Sc₄Ta₂B₃C [P1, no. 1] by MS-B86bl (remark: doubtful: it includes the strain energy of another functional's geometry) -> excess enthalpy over a mechanical mixture of C2/c Sc₂TaC₂ and C2/c Sc₂TaB₂ -2.295 meV per atom